Computed values

* C11H9Cl2N3O [P-1]: r²SCAN+rVV10 n(N 2p) per atom summed over filled states 3.3, centre of gravity of the occupied N 2p states with respect to the top of the valence band -4.01 eV, n(Cl 3p) per atom summed over filled states 5.0, centre of gravity of the occupied Cl 3p states with respect to the top of the valence band -3.00 eV
* Ga$_2$ZnY$_6$ [Immm, no. 71]: r2SCAN n(Ga 4p) per atom summed over filled states 2.6, centre of gravity of the occupied Ga 4p states with respect to the Fermi energy -1.57 eV
* AuPd$_4$Sr$_2$Sb$_3$ [P$\bar{4}$m2, no. 115]: r2SCAN n(Pd 4d) per atom summed over filled states 9.4, centre of gravity of the occupied Pd 4d states with respect to the Fermi energy -3.15 eV, n(Au 5d) per atom summed over filled states 9.8, centre of gravity of the occupied Au 5d states with respect to the Fermi energy -4.22 eV, n(Sb 5s) per atom summed over filled states 1.7, centre of gravity of the occupied Sb 5s states with respect to the Fermi energy -9.82 eV
* Na3TlPa2Te6 [C2/m]: r²SCAN+rVV10 n(Tl 6s) per atom summed over filled states 1.9, centre of gravity of the occupied Tl 6s states with respect to the top of the valence band -4.45 eV, n(Tl 6p) per atom summed over filled states 1.2, n(Pa 6d) per atom summed over filled states 2.5, n(Pa 5f) per atom summed over filled states 1.8, centre of gravity of the occupied Pa 5f states with respect to the top of the valence band -0.67 eV
* V$_2$O$_2$IBr [Pmm2, no. 25]: r²SCAN+U+rVV10 n(V 3d) per atom summed over filled states 3.2, centre of gravity of the occupied V 3d states with respect to the top of the valence band -2.78 eV, n(O 2p) per atom summed over filled states 5.0, centre of gravity of the occupied O 2p states with respect to the top of the valence band -5.08 eV, n(I 5p) per atom summed over filled states 5.3, centre of gravity of the occupied I 5p states with respect to the top of the valence band -2.69 eV
* TlPuCl6 [R-3]: r²SCAN+U n(Cl 3p) per atom summed over filled states 5.2, centre of gravity of the occupied Cl 3p states with respect to the top of the valence band -1.58 eV
* PuIn$_3$Cs$_4$Br$_{12}$ [Im$\bar{3}$m, no. 229]: r²SCAN+U n(Pu 5f) per atom summed over filled states 5.3, centre of gravity of the occupied Pu 5f states with respect to the Fermi energy -2.08 eV, n(Br 4p) per atom summed over filled states 5.4, centre of gravity of the occupied Br 4p states with respect to the Fermi energy -3.65 eV
* La12Ni5In [Immm]: r2SCAN n(In 5s) per atom summed over filled states 1.2, centre of gravity of the occupied In 5s states with respect to the Fermi energy -5.33 eV, n(In 5p) per atom summed over filled states 2.3, centre of gravity of the occupied In 5p states with respect to the Fermi energy -1.22 eV
* Ag3Sc(PO4)2 [C2/m]: r2SCAN n(Ag 4d) per atom summed over filled states 9.9, centre of gravity of the occupied Ag 4d states with respect to the top of the valence band -1.93 eV, n(Sc 3d) per atom summed over filled states 1.1, centre of gravity of the occupied Sc 3d states with respect to the top of the valence band -4.39 eV, n(P 3p) per atom summed over filled states 1.1, centre of gravity of the occupied P 3p states with respect to the top of the valence band -6.00 eV
* Am$_2$NpO$_6$ [P$\bar{3}$m1, no. 164]: r²SCAN+U n(Am 5f) per atom summed over filled states 6.0, centre of gravity of the occupied Am 5f states with respect to the Fermi energy -1.39 eV, n(O 2p) per atom summed over filled states 4.7, centre of gravity of the occupied O 2p states with respect to the Fermi energy -3.46 eV
* Ba4RhI2Cl [P2/m]: r²SCAN+rVV10 n(Cl 3p) per atom summed over filled states 5.8, centre of gravity of the occupied Cl 3p states with respect to the Fermi energy -6.77 eV
* Mg3In2Sn3 [C2]: r2SCAN n(Sn 5p) per atom summed over filled states 2.9, centre of gravity of the occupied Sn 5p states with respect to the Fermi energy -2.89 eV
* Ca2PtCu3Sn4 [P-4m2]: r2SCAN n(Sn 5p) per atom summed over filled states 3.3, centre of gravity of the occupied Sn 5p states with respect to the Fermi energy -3.03 eV
* RaIn2Po4 [I422]: r²SCAN+rVV10 n(In 5s) per atom summed over filled states 1.2, centre of gravity of the occupied In 5s states with respect to the top of the valence band -5.32 eV, n(In 5p) per atom summed over filled states 1.7, centre of gravity of the occupied In 5p states with respect to the top of the valence band -4.11 eV, n(Po 6p) per atom summed over filled states 4.5, centre of gravity of the occupied Po 6p states with respect to the top of the valence band -1.76 eV
* La$_6$SeCl$_8$ [R$\bar{3}$, no. 148]: r²SCAN+rVV10 n(La 5d) per atom summed over filled states 2.0, centre of gravity of the occupied La 5d states with respect to the Fermi energy -3.17 eV, n(La 4f) per atom summed over filled states 0.2, centre of gravity of the occupied La 4f states with respect to the Fermi energy -2.24 eV, n(Se 4p) per atom summed over filled states 4.3, centre of gravity of the occupied Se 4p states with respect to the Fermi energy -4.64 eV
* CaNi3Al2 [P6/mmm]: r2SCAN n(Ni 3d) per atom summed over filled states 9.0, centre of gravity of the occupied Ni 3d states with respect to the Fermi energy -1.89 eV, n(Al 3p) per atom summed over filled states 2.5, centre of gravity of the occupied Al 3p states with respect to the Fermi energy -3.27 eV